compound; system; functional; remark; result
aqueous cleavage of the Si-C bond of SiF3-CH=CH2 (a cluster model of a low-k film, as made or after a plasma) by water; 3 further explicit waters, in pure water, associative path; PBE0-D3(BJ)/SMD//B3LYP-D4; this method missed its lab check; "Gibbs energy of the reactant complex relative to the separated reactants (25 °C) 31.1 kJ/mol; Gibbs energy of the first transition state relative to the separated reactants (Si-O forms, 25 °C) 34.5 kJ/mol; Gibbs energy of the first intermediate relative to the separated reactants (adduct, 25 °C) 22.1 kJ/mol; Gibbs energy of the second transition state relative to the separated reactants (H transfer, 25 °C) 20.2 kJ/mol; Gibbs energy of the second intermediate relative to the separated reactants (adduct, 25 °C) 19.5 kJ/mol; Gibbs energy of the third transition state relative to the separated reactants (Si-O forms, Si-C breaks and 2 H transfers, 25 °C) 109.2 kJ/mol"
wet-etch step in which HCl in water breaks the Ge-O bond of Ge(OH)F2-OSiH3 (cluster model of the oxide formed on SiGe); 3 further explicit waters, etchant at 1 mol/L, its parts already together, associative path; PBE0-D3(BJ)/SMD//B3LYP-D4; this method missed its lab check; "Gibbs energy of the reactant complex relative to the separated reactants (25 °C) 18.4 kJ/mol; Gibbs energy of the first transition state relative to the separated reactants (Ge-Cl forms, 25 °C) 22.6 kJ/mol; Gibbs energy of the first intermediate relative to the separated reactants (adduct, 25 °C) -6.6 kJ/mol; Gibbs energy of the second transition state relative to the separated reactants (Ge-O forms and H transfer, 25 °C) 14.4 kJ/mol; Gibbs energy of the second intermediate relative to the separated reactants (adduct, 25 °C) -8.9 kJ/mol; Gibbs energy of the third transition state relative to the separated reactants (2 H transfers, 25 °C) 12.8 kJ/mol"
the aqueous cleavage of the Si-Si bond of Si(OH)F-Si on an edge of a ten-atom cage cut from silicon and capped with H, as on a (100) face (a cluster model of silicon) by water (helped by NH3); 3 further explicit waters, etchant at 1 mol/L, associative path; PBE0-D3(BJ)/SMD//B3LYP-D4; this method missed its lab check; "Gibbs energy of the reactant complex relative to the separated reactants (25 °C) -7.9 kJ/mol; Gibbs energy of the first transition state relative to the separated reactants (Si-O forms and H transfer, 25 °C) 43.3 kJ/mol; Gibbs energy of the first intermediate relative to the separated reactants (adduct, 25 °C) 6.2 kJ/mol; Gibbs energy of the second transition state relative to the separated reactants (Si-Si breaks, 25 °C) 32.5 kJ/mol; Gibbs energy of the second intermediate relative to the separated reactants (with the bond broken and a new group on the center, 25 °C) 0.1 kJ/mol; Gibbs energy of the third transition state relative to the separated reactants (H transfer, 25 °C) 6.4 kJ/mol"
the aqueous cleavage of the Zn-O bond of Zn(OH)(H2O)2-OZn(OH)(H2O)2 (a cluster model of an oxide of In, Ga, Zn or Sn, such as IGZO or ITO) by Cl⁻; 3 further explicit waters, etchant at 1 mol/L, a path on which the metal first binds the new group; ωB97M-V/SMD//B3LYP-D4; "this method missed its lab check; includes the metal's uptake of water; the metal may hold too few waters; forms with a further bridge, which can be much lower, were left out"; "Gibbs energy of the reactant complex relative to the separated reactants (25 °C) -10.3 kJ/mol; Gibbs energy of the intermediate relative to the separated reactants (with the bond whole and a new group other than water on the metal, 25 °C) -32.3 kJ/mol"